Calculated properties

Compound & Case & Method & Remark & Area-normalized excess energy ΔE/2A (average of both faces, relative to the crystal and free NH3 and H2O at 0 K) [J m⁻²] & Formation energy relative to bulk monoclinic P21/c and gas-phase NH3 and H2O at 0 K [meV per cation] & Relative energy (vs. this slab's lowest-energy structure found) [meV per cation] \\
\hline
free-standing Hf0.5Zr0.5O2 slab (parent phase: polar orthorhombic Pca21, orientation: (011), cation layers: 8) & polar axis c, Hf and Zr in alternate planes, with 1 × (O replaced by NH) on each face per 37 Å² cell & r²SCAN+rVV10 & not checked against measurements; includes the effect of the field from its faces' net charge; it may have no barrier to the lower form; only metastable & 2.496 & 768.7 & 89 \\